At the HSE06//r²SCAN+rVV10 level, a MgO(100) slab with 11.4 HBr per nm² adsorbed on its originally bare surface (1.41 nm² cell) (remark: a rebuilt layer, which a real surface needn't reach) shows an E_v of the slab's upper half relative to E_vac of -7.75 eV and a local LUMO energy in the slab's upper half (vacuum level as zero) of -2.77 eV.
At the r²SCAN+rVV10 level, SiO2(0001) (α-quartz, initially bare, Si-O-Si terminated) after O → 2 Cl substitution at 2.8 sites/nm² (1.44 nm² cell) (remark: a rebuilt layer, which a real surface needn't reach) shows an E_v of the slab's upper half relative to E_vac of -8.28 eV and a local LUMO energy in the slab's upper half (vacuum level as zero) of -2.32 eV.
At the HSE06//r²SCAN+rVV10 level, hydroxylated rutile SnO2(110), with 4.7 terminal OH and 4.7 bridging OH per nm², after replacing 7.0 OH per nm² by F (1.29 nm² cell) (remark: sensitive to the slab's thickness) shows an E_v of the slab's upper half relative to E_vac of -10.20 eV and a local LUMO energy in the slab's upper half (vacuum level as zero) of -6.84 eV.
According to HSE06//r²SCAN+rVV10, a rearranged model of NH2- and NH-bearing amorphous Si3N4 with Br replacing NH2 at an areal density of 2.6 nm⁻² (1.16 nm² cell) (remark: one patch of a glass that a learned potential made) has an E_v of the slab's upper half relative to E_vac of -6.63 eV and a local LUMO energy in the slab's upper half (vacuum level as zero) of -1.20 eV.
At the r²SCAN+rVV10 level, Cl/InP(110) with 1.4 Cl atoms nm⁻² adsorbed on the originally clean surface (1.47 nm² cell) (remark: this method missed its lab check on level shifts) shows an E_v of the slab's upper half relative to E_vac of -5.83 eV and a local LUMO energy in the slab's upper half (vacuum level as zero) of -4.36 eV.
According to r²SCAN+rVV10, the reconstructed clean β-Ga2O3(010) surface after replacement of 2.9 O atoms per nm² with 2 F each (1.37 nm² cell) (remark: a rebuilt layer, which a real surface needn't reach) has an E_v of the slab's upper half relative to E_vac of -7.40 eV and a local LUMO energy in the slab's upper half (vacuum level as zero) of -4.55 eV.
At the r²SCAN+rVV10 level, hydroxylated α-Al2O3(0001) with 15.3 bridge-bonded OH per nm², in which 5.1 OH per nm² have been substituted by Br (1.37 nm² cell) (remark: a rebuilt layer, which a real surface needn't reach) shows an E_v of the slab's upper half relative to E_vac of -7.46 eV and a local LUMO energy in the slab's upper half (vacuum level as zero) of -2.63 eV.
According to HSE06//r²SCAN+rVV10, a GaN(10-10) slab with 4.1 HF per nm² adsorbed on its originally bare surface (0.99 nm² cell) has an E_v of the slab's upper half relative to E_vac of -7.95 eV and a local LUMO energy in the slab's upper half (vacuum level as zero) of -3.95 eV.
At the HSE06//r²SCAN+rVV10 level, Si(100)-(2×1) with one OH and one H on each dimer, all OH on the same side of the dimer row, after replacing 2.5 OH per nm² by Cl (1.18 nm² cell) (remark: r2SCAN+rVV10 missed its lab check on level shifts) shows an E_v of the slab's upper half relative to E_vac of -5.96 eV and a local LUMO energy in the slab's upper half (vacuum level as zero) of -4.16 eV.
According to r²SCAN+rVV10, initially clean amorphous InGaZnO4 with 0.9 O atoms per nm² replaced by S (1.16 nm² cell) (remark: one patch of a glass that a learned potential made) has an E_v of the slab's upper half relative to E_vac of -7.29 eV and a local LUMO energy in the slab's upper half (vacuum level as zero) of -5.36 eV.
According to HSE06//r²SCAN+rVV10, initially clean amorphous HfO2 with 7.5 O atoms per nm² replaced by S (1.20 nm² cell) (remark: a rebuilt layer, which a real surface needn't reach; one patch of a glass that a learned potential made; the slab may be too thin) has an E_v of the slab's upper half relative to E_vac of -7.46 eV and a local LUMO energy in the slab's upper half (vacuum level as zero) of -3.88 eV.
According to r²SCAN+rVV10, the La2O3 (0001) facet (hexagonal phase, hydroxylated with OH, rearranged) with Cl in place of OH at an areal density of 0.8 nm⁻² (1.20 nm² cell) has an E_v of the slab's upper half relative to E_vac of -4.94 eV and a local LUMO energy in the slab's upper half (vacuum level as zero) of -0.93 eV.
At the r²SCAN+rVV10 level, 4H-SiC(0001), with one H on each top Si atom, after adsorbing 6.1 H per nm² (0.98 nm² cell) (remark: a rebuilt layer, which a real surface needn't reach; on the hexagonally stacked one of this polytype's two terraces; this method missed its lab check on level shifts) shows an E_v of the slab's upper half relative to E_vac of -6.04 eV and a local LUMO energy in the slab's upper half (vacuum level as zero) of -3.08 eV.
According to r²SCAN+rVV10, AlN(10-10), with one OH on each top Al and one H on each top N, after adsorbing 1.1 HCl per nm² (0.93 nm² cell) (remark: the starting surface has a lower form) has an E_v of the slab's upper half relative to E_vac of -7.29 eV and a local LUMO energy in the slab's upper half (vacuum level as zero) of -2.17 eV.
At the HSE06//r²SCAN+rVV10 level, hydroxylated wurtzite ZnO(0001) with 5.6 bridging OH per nm², after replacing 3.7 OH per nm² by Cl (1.08 nm² cell) (remark: the polar slab has an unscreened field) shows an E_v of the slab's upper half relative to E_vac of -7.48 eV and a local LUMO energy in the slab's upper half (vacuum level as zero) of -4.48 eV.
At the HSE06//r²SCAN+rVV10 level, the clean (110) surface of rutile-phase TiO2 following HBr adsorption to a coverage of 2.6 molecules/nm² (1.15 nm² cell) (remark: sensitive to the slab's thickness) shows an E_v of the slab's upper half relative to E_vac of -7.67 eV and a local LUMO energy in the slab's upper half (vacuum level as zero) of -5.18 eV.
At the HSE06//r²SCAN+rVV10 level, initially bare Si0.5Ge0.5(100), with buckled dimers (p(2×2)), after adsorbing 3.3 HF per nm² (1.23 nm² cell) (remark: one random arrangement of the alloy; r2SCAN+rVV10 missed its lab check on level shifts) shows an E_v of the slab's upper half relative to E_vac of -5.97 eV and a local LUMO energy in the slab's upper half (vacuum level as zero) of -4.25 eV.
According to HSE06//r²SCAN+rVV10, germanium (100) surface, initially bare with p(2×2) buckled dimers, after adsorption of 6.3 × 10¹⁴ HBr molecules/cm² (1.28 nm² cell) (remark: a rebuilt layer, which a real surface needn't reach; r2SCAN+rVV10 missed its lab check on level shifts) has an E_v of the slab's upper half relative to E_vac of -6.25 eV and a local LUMO energy in the slab's upper half (vacuum level as zero) of -4.37 eV.
According to HSE06//r²SCAN+rVV10, the surface obtained by adsorbing 3.4 HF per nm² on the bare (111) face of bixbyite-structured In2O3 (1.78 nm² cell) (remark: a rebuilt layer, which a real surface needn't reach) has an E_v of the slab's upper half relative to E_vac of -7.61 eV and a local LUMO energy in the slab's upper half (vacuum level as zero) of -4.76 eV.
According to r²SCAN+rVV10, fluorinated monoclinic ZrO2(001), with 7.5 bridging F per nm², after adsorbing 1.9 HF per nm² (1.07 nm² cell) has an E_v of the slab's upper half relative to E_vac of -8.52 eV and a local LUMO energy in the slab's upper half (vacuum level as zero) of -4.02 eV.